WC predicts that HfZnIn2 intermetallic (P4/mmm, No. 123) has a formation energy of -0.17 eV per atom.
LDA gives ScNaSSe (R3m) (remark: doubtful) a hole mass (harmonic mean over directions) of 0.406 m_e.
rev-vdW-DF2 predicts that Sn3Si6C (Imm2, No. 44) ((001) in-plane biaxial strain of +3%, no out-of-plane cell relaxation) has a density of states within about 0.2 eV of the Fermi level of 0.153 states/eV per atom, an energy relative to the unstrained cell of 19.77 meV/atom and a mean in-plane stress, positive in tension of 4.383 GPa.
HSE06 gives L12 YAl3 (Pm-3m, No. 221) a calculated band gap of 0.00 eV.
r2SCAN predicts that B2PAs (P-4m2, No. 115) ([100]–[001] shear strain: +1.5%) (remark: without LO-TO splitting) has a highest zone-center phonon of 772 cm⁻¹.
LDA gives MgTaCu2 intermetallic (Pmmm, No. 47) a volume of 14.2 Å³ per atom.
MS-PBEl gives the cesium thallium potassium iodide CsTlK2I4 (P2/m, No. 10) (remark: doubtful) a hole mass (harmonic mean over directions) of 3.076 m_e.
EAM (force field) predicts that AuAgAl2 (P4/mmm) has a lowest optical phonon at the zone centre (negative if imaginary) of 81.69 cm⁻¹.